Compound, Space group, System, Functional, Remark, ⁶³Cu anisotropic hyperfine constant b (A∥ = a + 2b) [MHz]
α-quartz SiO2, P3221, "B on Si's site next to interstitial Cu, charge -1, spin 1/2, about C2 symmetry, nucleus: Cu with 2 O at 2.07 Å and 1 Si at 2.34 Å, part of the defect and with the most spin", hybrid DFT (HSE06), "transition-metal guests' couplings missed their lab check; this charge is never the stable one; the orbital term is left out, and may be large", 35.2